Calculated properties

marcasite-type chromium diantimonide, (010) facet, 6.9 Å film / DFT-PBE (remark: not the ground state) / magnetization M 1.15 μB/atom
Ti₂V₂CN in No. 12, (100) facet, 3.4 Å film / DFT-PBEsol / E_vac − EF 3.55 eV
RhCo₄ in No. 71, (010) facet, 7.0 Å film / DFT-PBEsol / E_vac − EF 4.76 eV
TiNbN₂ in No. 156, (112̄0) facet, 9.6 Å film / DFT-PBEsol (remark: doubtful: it includes the strain energy of another functional's geometry) / surface energy per unit area 1.61 J/m^2
calcium chloride, thin film exposing the (111) face, about 8 Å thick, with I for the outermost Cl / HSE06@PBE / VBM depth below vacuum 7.74 eV
Bi₂Te₂Se, freestanding sheet / DFT-PBE / electron affinity χ 4.59 eV
Cs₂SrPbF₆ in No. 225 / DFT-PBEsol / ΔHf -2.98 eV atom⁻¹
Zr₂SnSiO₈ in No. 119, (100) facet, 10.2 Å film / DFT (r2SCAN) / electron affinity χ 4.12 eV
AuSb₂GaTe₅ in No. 156 / rVV10 / cell parameter a 4.333 Å / c 16.76 Å
Hf₂MoWO₁₀ in No. 8 / DFT-PBE / calculated density 6.756 g/cm^3 / mean nearest-neighbour distance 1.895 Å / cell parameter a 7.881 Å / b-axis length 7.621 Å / c 6.611 Å / lattice angle β of the conventional cell 99.42 deg
titanium monosilicide in No. 65, Zr on the Ti site, 1 in 16 / DFT-PBEsol / energy of substitution 0.18 eV
Sn2GeTe4Se2, sheet / DFT-PBEsol / ΔHf -0.07 eV atom⁻¹
BaS2 in C2/c / DFT (LDA) / directionally averaged hole effective mass (harmonic mean) 1.374 m_e / highest zone-center phonon frequency of the computed cell 463.5 cm-1
RhCuAl₄ in No. 97 / DFT-PBE (remark: without LO-TO splitting) / highest optical phonon frequency at Γ 339 cm-1
marcasite-type nickel diantimonide, (001) facet, 7.8 Å film / DFT-PBE / density of states N(E) averaged over approximately EF ± 0.2 eV 0.579 states/eV per atom
HfTiSi4 in Amm2, (010) surface, 5.4 Å film / DFT-PBEsol / surface energy per unit area 2.25 J/m^2